ZrSiO4 in I41/amd by PBE0 → ε∞ 3.66 [observed: electronic permittivity 3.84 (zircon, above 10^12 Hz)]